r2SCAN ΔSCF on r2SCAN+rVV10 geometries predicts that an O atom (in C3H11AlNO3; bonded to O and Al; accepting an H bond from O) of the adsorbed product of the step O-AlH2(NMe3)* + O3 → O-AlH(NMe3)(OOOH)* (earlier: AlH3(NMe3) binds at O-H and loses H as H2) on α-cristobalite SiO2(101) with 4.9 single silanols per nm² (coverage 0.61 per nm²) (remark: not checked against measurements; the product may have lower forms) has an oxygen 1s binding energy shift excluding final-state relaxation (measured from O bonded to one neighbouring O in O3 vapour) of -1.26 eV.